r²SCAN+U run on RaNpO3 [#74] finished: volume = 18 Å³/atom
r²SCAN+rVV10 run on Rb4LiPa3Te8 [#166] finished: volume = 37 Å³/atom
DFT (r2SCAN) run on MgAg4 [#87] finished: volume = 17 Å³/atom
r²SCAN+rVV10 run on C16H12Br2CuN4 [#2] finished: volume = 11 Å³/atom
r²SCAN+rVV10 run on CoVTe2 [#64] finished: volume = 22 Å³/atom
DFT (r2SCAN) run on Zr2AuIn [P4/mmm] finished: volume = 21 Å³/atom
r²SCAN+U run on Sr2Pb2Cu3CmO8 [#10] finished: volume = 15 Å³/atom
r²SCAN+U+rVV10 run on Li2MnBr6 [P-31m] finished: volume = 25 Å³/atom
DFT (r2SCAN) run on BaCe2MnN4 [#63] finished: volume = 16 Å³/atom
DFT (r2SCAN) run on Sc3CSbN [P-3m1] finished: volume = 16 Å³/atom
DFT (r2SCAN) run on KF4 [#127] finished: volume = 16 Å³/atom
DFT (r2SCAN) run on Sc2MgGa9 [P4/mmm] finished: volume = 17 Å³/atom